Computed values

formula & symmetry & functional & result \\
\hline
TaAgF$_{6}$ & C2/m & DFT-r2SCAN & m$_{h}$* (∥ b) 2.1 m₀; c-axis hole effective mass 3.1 m₀ \\
BiRhO3 & Pnma & DFT-r2SCAN & bismuth 6s occupation number per atom 1.8; occupied Bi 6s band centre relative to the VBM -9.16 eV; bismuth 6p occupation number per atom 1.3; occupied Bi 6p band centre relative to the VBM -5.16 eV; rhodium 4d occupation number per atom 7.4; occupied Rh 4d band centre relative to the VBM -2.72 eV \\
Pd$_{2}$Mg$_{3}$Y & P6/mmm & DFT-r2SCAN & average partial charge on yttrium by Bader partitioning 1.53 e; average partial charge on magnesium by Bader partitioning 1.32 e; average partial charge on palladium by Bader partitioning -2.75 e \\
C$_{16}$H$_{18}$Br$_{2}$N$_{2}$Zn & P2$_{1}$/m & DFT-HSE06 & calculated E$_{g}$ 2.69 eV \\
Ni$_{5}$Ba$_{2}$Ge$_{3}$ & Ibam & DFT-r2SCAN & barium 5p occupation number per atom 6.0; occupied Ba 5p band center relative to the Fermi level -14.00 eV; nickel 3d occupation number per atom 9.0; occupied Ni 3d band center relative to the Fermi level -1.76 eV; germanium 4s occupation number per atom 1.5; occupied Ge 4s band center relative to the Fermi level -9.16 eV \\
CrLa$_{2}$O$_{2}$Se$_{2}$ & P-1 & DFT-r2SCAN & average partial charge on lanthanum by Bader partitioning 2.00 e; average partial charge on chromium by Bader partitioning 1.28 e; average partial charge on oxygen by Bader partitioning -1.35 e; average partial charge on selenium by Bader partitioning -1.29 e \\
C$_{2}$H$_{6}$NO$_{4}$RbS$_{2}$ & P2$_{1}$/c & r²SCAN+rVV10 & modulus of the nitrogen nuclear quadrupole coupling e²Qq/h 4.19 MHz; highest ν$_{NQR}$(N) 3.92 MHz \\
Cs$_{8}$OCl$_{3}$F$_{3}$ & R-3m & r²SCAN+rVV10 & electron effective mass in the ab plane 0.53 m₀; electron m* (∥ c) 0.57 m₀ \\